{"formula": "monoclinic CsAsH", "sg": "C2/m, No. 12", "case": "neutral hydrogen vacancy, 54-site supercell, all Δμ = 0 relative to the elemental phases", "xc": "DFT-LDA", "energy of formation [eV]": 0.71}
{"formula": "rhombohedral Ag₄In", "sg": "R3̄m, No. 166", "xc": "mBEEF", "remark": "doubtful", "density of electronic states g(E) within roughly 0.2 eV on either side of the Fermi level [states/eV per atom]": 0.318}
{"formula": "tetragonal MnIr₃Al₂", "sg": "P4/mmm, No. 123", "case": "tin-for-aluminum substitution, 1/8 substitution", "xc": "GGA-PBEsol", "substitution energy [eV]": 2.42}
{"formula": "orthorhombic InGa₂Sb₃", "sg": "Cmc2₁, No. 36", "case": "(110) surface, 13.0 Å thick film", "xc": "vdW-DF-cx", "remark": "doubtful: it includes the strain energy of another functional's geometry", "specific surface energy [J m-2]": 0.51}
{"formula": "CaRhSi", "sg": "P4/nmm", "xc": "r²SCAN", "volume [Å³/atom]": 19.5}
{"formula": "tetragonal Ba₂In₃Ga₄Sn", "sg": "P4̄m2, No. 115", "case": "neutral gallium vacancy (site 3 of 3), 30-site supercell, all Δμ = 0 relative to the elemental phases", "xc": "SG4", "remark": "doubtful: it includes the strain energy of another functional's geometry", "energy of formation [eV]": 0.77}
{"formula": "tetragonal La₅Ag₂Zn", "sg": "I4/mcm, No. 140", "xc": "r²SCAN", "lattice constant a [Å]": 8.657, "length of lattice vector c [Å]": 12.47}
{"formula": "monoclinic BaCuSn", "sg": "C2/m, No. 12", "case": "(010) surface, 8.7 Å thick film", "xc": "PET-MAD-S 1.6 (machine-learned potential)", "specific surface energy [J m-2]": 0.93}